Computed values

SevenNet-l3i5 (machine-learned potential) run on rock-salt VC, (0 0 1) surface plane, 12.5 Å film finished: surface energy σ = 1.51 J/m²; vs experiment: VC (Fm-3m): mean surface energy 1.35 J/m²